DFT results

C9H7NO2 (No. 4) by r²SCAN+rVV10 shifted to the HSE06 gap => refractive index at 589 nm (at 23° from a) 1.58, refractive index at 589 nm (along b) 1.98, refractive index at 589 nm (at 17° from c) 2.06
C12H16N2O (No. 2) by r²SCAN+rVV10 shifted to the HSE06 gap => refractive index at 589 nm (at 30° from b) 1.65, refractive index at 589 nm (at 15° from a) 1.77, refractive index at 589 nm (at 28° from c) 1.95
CeCl8Rb2 (No. 12) by r²SCAN+rVV10 shifted to the HSE06 gap => refractive index at 589 nm (along b) 1.71, refractive index at 589 nm (at 16° from a) 1.74, refractive index at 589 nm (at 38° from c) 2.01
NbO4V (No. 14) by r²SCAN+U shifted to the HSE06 gap => refractive index at 589 nm (at 40° from c) 2.56, refractive index at 589 nm (along b) 2.62, refractive index at 589 nm (at 40° from a) 2.70